[r2SCAN] PtCuGa in C2/m (remark: metallic, and in good metals electrons carry most of the heat): K/μ = 4.24, compressional wave velocity = 4.06 km/s, transverse elastic wave velocity vt = 1.72 km/s, average sound speed v_avg = 1.94 km/s, TD = 240 K, κ_min = 0.72 W m-1 K-1